First-principles data

We ran SCAN on orthorhombic intermetallic Zn3Al5 in Cmmm, orthorhombic and found that its density of electronic states g(E) within roughly 0.2 eV on either side of the Fermi level is 0.345 states/eV per atom.